MnSnS4 in No. 10 was studied in rVV10 (remark: without LO-TO splitting), where its highest Γ-point phonon frequency equals 319 cm⁻¹. Within PET-OMat-S (machine-learned potential), CaPdGa2Pb in I4mm (remark: without LO-TO splitting) is found to have a highest Γ-point phonon frequency of 174 cm⁻¹.